DFT results

rev-vdW-DF2 gives BOC(CF<sub>3</sub>)(CHC(CF<sub>3</sub>)(O))* dissociation to B* + hfac* on the (211) facet of rhodium (hfac: hexafluoroacetylacetonate) (remark: this method missed its lab check; the barrier may be too low, as DFT didn't follow the whole path) an E<sub>a</sub> from the adsorbed reactant of 1.45 eV.